Within PBEsol+DMFT, InNi5As in #123 is found to have a largest screened d-shell local moment in the paramagnetic phase of 0.058 Bohr magnetons, a largest instantaneous d-shell moment m_inst of 0.985 Bohr magnetons and a mass enhancement m*/m of 1.424.
Mn5C2 in #15 was studied in PBEsol+DMFT, where its largest screened d-shell local moment in the paramagnetic phase equals 0.701 Bohr magnetons, its largest instantaneous d-shell moment m_inst equals 2.134 Bohr magnetons and its mass enhancement m*/m equals 1.622.
TaTiCo6 in Pmm2 (+2% biaxial strain in the (001) plane) was studied in PBEsol+DMFT, where its largest screened d-shell local moment in the paramagnetic phase equals 0.362 Bohr magnetons, its largest instantaneous d-shell moment m_inst equals 1.617 Bohr magnetons and its mass enhancement m*/m equals 1.592.
MgFeHf2 in #123 was studied in PBEsol+DMFT, where its largest screened d-shell local moment in the paramagnetic phase equals 0.351 Bohr magnetons, its largest instantaneous d-shell moment m_inst equals 1.688 Bohr magnetons and its mass enhancement m*/m equals 1.193.
NiAgB2F8 in P-3m1 (on the lattice of PdAgB2F8) was studied in PBEsol+DMFT, where its largest screened d-shell local moment in the paramagnetic phase equals 0.993 Bohr magnetons and its largest instantaneous d-shell moment m_inst equals 1.002 Bohr magnetons.
Pt4VSi5 in #156 (+0.8% biaxial strain in the (0001) plane) was studied in PBEsol+DMFT, where its largest screened d-shell local moment in the paramagnetic phase equals 0.436 Bohr magnetons, its largest instantaneous d-shell moment m_inst equals 1.950 Bohr magnetons and its mass enhancement m*/m equals 1.190.
Within PBEsol+DMFT, Co3PtCu4 in P2/m is found to have a largest screened d-shell local moment in the paramagnetic phase of 1.302 Bohr magnetons, a largest instantaneous d-shell moment m_inst of 1.763 Bohr magnetons and a mass enhancement m*/m of 3.742.
TiCo6Al6 in Immm (+1% biaxial strain in the (001) plane) was studied in PBEsol+DMFT, where its largest screened d-shell local moment in the paramagnetic phase equals 0.433 Bohr magnetons, its largest instantaneous d-shell moment m_inst equals 1.686 Bohr magnetons and its mass enhancement m*/m equals 1.590.